DFT results

According to PBEsol, a neutral H interstitial in ZrNbAlC (P-6m2) (32-atom cell, from the pure elements) has a defect formation enthalpy ΔH$_f$ of -0.46 eV.

According to LDA, a neutral V-on-Cr antisite in VCr4Al (F-43m) (24-atom cell, from the pure elements) has a defect formation enthalpy ΔH$_f$ of 0.04 eV.

At the r2SCAN level, the neutral Cd vacancy (VCd) (site 2 of 8) in trigonal Cd$_8$Se$_5$Te$_3$ (P3m1) (48-atom supercell, elemental reference states) shows a defect formation enthalpy ΔH$_f$ of 2.57 eV.

At the MACE-MPA-0 (machine-learned potential) level, a neutral native Zn interstitial (Zn$_{\mathrm{i}}$) in rhombohedral Cd$_3$ZnS$_4$ (R3m) (32-atom supercell, elemental reference states) shows a defect formation enthalpy ΔH$_f$ of 1.91 eV.

According to r2SCAN+SOC, a neutral Hf-on-Ti antisite (HfTi) (3-fold site) in hexagonal HfTi$_3$C$_2$ (P6$_3$/mmc) (48-atom supercell, elemental reference states) (remark: doubtful: it includes the strain energy of another functional's geometry) has a defect formation enthalpy ΔH$_f$ of 0.14 eV.

At the PET-OMat-S (machine-learned potential) level, a neutral In-on-Ga antisite (InGa) (site 3 of 5) in orthorhombic InGa$_7$Sb$_8$ (Pmm2) (32-atom supercell, elemental reference states) shows a defect formation enthalpy ΔH$_f$ of 0.14 eV.

At the LDA level, the neutral Te vacancy (VTe) (site 5 of 6) in trigonal HfZrPtTe$_6$ (P3m1) (36-atom supercell, elemental reference states) (remark: doubtful: it includes the strain energy of another functional's geometry) shows a defect formation enthalpy ΔH$_f$ of 1.95 eV.

According to rVV10, a neutral Se-on-S antisite (SeS) (site 4 of 6) in trigonal Ti$_2$Sn$_3$S$_6$Se$_4$ (P3m1) (45-atom supercell, elemental reference states) has a defect formation enthalpy ΔH$_f$ of 0.36 eV.

At the r2SCAN level, a neutral Pd vacancy (site 2 of 3) in La2Pd4NiSb3 (P-4m2) (30-atom cell, from the pure elements) shows a defect formation enthalpy ΔH$_f$ of 1.06 eV.

According to r2SCAN+D3(BJ)-ATM, a neutral Zr-on-Hf antisite (ZrHf) in hexagonal Hf$_3$Zr$_7$Ga$_3$Sb$_3$ (P$\bar{6}$2m) (32-atom supercell, elemental reference states) has a defect formation enthalpy ΔH$_f$ of -0.34 eV.

At the PBEsol level, a neutral Mn-on-Mg antisite (MnMg) in tetragonal Mg$_2$MnIr$_5$B$_2$ (P4/mbm) (40-atom supercell, elemental reference states) (remark: not the ground state) shows a defect formation enthalpy ΔH$_f$ of 1.14 eV.

According to HSE06, a neutral In vacancy in NbPt6In (P4/mmm) (32-atom cell, from the pure elements) (remark: doubtful: it includes the strain energy of another functional's geometry) has a defect formation enthalpy ΔH$_f$ of 2.93 eV.